Ba2TiRuO6 (P4/mmm, No. 123) by r2SCAN (remark: doubtful) -> formation enthalpy -2.72 eV atom⁻¹
Ga3PAs2 (P3m1) by r2SCAN -> formation enthalpy -0.47 eV atom⁻¹
MoRu (R-3m, No. 166) by PBE (remark: doubtful: it includes the strain energy of another functional's geometry) -> formation enthalpy 0.15 eV atom⁻¹
Mg2HgTe3 (Imm2, No. 44) by PBE -> formation enthalpy -0.63 eV atom⁻¹